Simulation summary

amorphous GaZnO_x (Ga/Zn = 2/1), Ga atom (bonded to 4 O at 1.83 to 1.93 Å), defect-free, melt-quenched sample 7 / HSE06 on r2SCAN geometries (remark: such values missed their lab check; a learned potential made the glass; the sign means little, as η is near 1) / gallium-71 quadrupolar coupling C_Q 19.5 MHz
Mo(N(CH₃)₂)3(SiHCl₂) + HN(CH₃)₂ product channel of the gas-phase Mo(N(CH₃)₂)4 + SiH₂Cl₂ reaction / PW6B95-D3(BJ)//ωB97X-D3(BJ) (remark: not checked against measurements; part of the path wasn't followed, so the barrier may be higher) / relative enthalpy ΔH of the singlet TS in step 1 of 2 at 298 K (separated reactants as zero) 76.9 kJ/mol
α-cristobalite SiO₂(101) surface with 4.9 single silanol groups per nm², band of the bend of OH bonded to Si (mixed with the Si-O stretch of OH bonded to Si; motion of the slab's own bonds; one mode per cell) at the reacting site before the step O-H* + Ru(EtCp)(dmpd) → O-Ru(EtCp)* + Hdmpd (dmpd = 2,4-dimethylpentadienyl), 1.6 nm² surface cell / DFT (PBEsol) (remark: not checked against measurements) / per-cell infrared absorption intensity for light polarized normal to the surface 11 km/mol
P-3m1 HfS₂ doped with 3.1×10^20 cm^-3 Nb on Hf sites (2.08% substitution), bulk layered crystal, periodic array of neutral dopants, at the undoped r2SCAN+rVV10 lattice, site symmetry 2/m, no spin-orbit coupling / TASK on r2SCAN+rVV10 geometries (remark: not checked against measurements; another form is close in energy, and other methods may prefer it) / calculated mean energy of the lowest spin-majority Nb d level within the gap, measured from the valence-band maximum 1.01 eV / calculated bottom of the lowest majority-spin Nb d level in the gap (above the valence band edge) 0.94 eV / calculated top of the lowest Nb d in-gap level, majority spin, above the VBM 1.05 eV / occupation of the lowest majority-spin Nb d level in the band gap 100 % / share on Nb of the lowest majority-spin Nb d level in the gap 63 %
symmetric [1-10] tilt boundary Σ19 (116) with Ag solute in its core in body-centred cubic Mo, solute coverage 1.63 atoms/nm² / DFT (PBEsol) (remark: the same calculation in r2SCAN missed its lab check) / most negative segregation energy among the sites, from the most stable site in bulk Mo (negative = attractive) -1.23 eV
Al₃Ni₂ in P-3m1, No. 164, Cu diffusion by exchange with a vacancy, substituting for Ni, as a complex with a vacant Ni site / optB86b-vdW on r2SCAN geometries (remark: the same calculation in r2SCAN missed its lab check) / diffusion activation energy at constant vacancy concentration 2.60 eV
C on Si's site near the interface of nitrided SiO2 on the polar faces of 4H-SiC, 0.9 Å into the amorphous SiO2 from interface 2, the C face, (000-1), of 4H-SiC against nitrided SiO2, at a site bonded to 1 C + 3 O / DFT (r2SCAN) (remark: one site in one model; one charge is only metastable; includes a wider rearrangement of the stack; its depth differs with its charge; the same calculation in HSE06 missed its lab check) / position of the +1/0 charge transition level relative to the valence-band maximum of 4H-SiC -0.90 eV / position of the 0/-1 charge transition level relative to the valence-band maximum of 4H-SiC 3.95 eV / position of the 0/-2 charge transition level relative to the valence-band maximum of 4H-SiC 2.99 eV
monoclinic HfO2 in P21/c, N on O's site next to Nb on Hf's site, charge -1, spin 1/2, on the O site with 4 Hf at a mean 2.20 Å, about C1 symmetry, nucleus: Hf with 6 O at 2.06 to 2.25 Å and 1 N at 2.12 Å, 3.34 Å from the atom with the most spin, mean of 2 alike / hybrid DFT (HSE06) (remark: hardly checked against measurements for such a metal; the isotropic part lacks core polarization) / smallest-magnitude principal value of the ¹⁷⁷Hf hyperfine tensor 18.5 MHz / ¹⁷⁷Hf A-tensor eigenvalue of intermediate magnitude 19.5 MHz / largest-magnitude principal value of the ¹⁷⁷Hf hyperfine tensor 20.4 MHz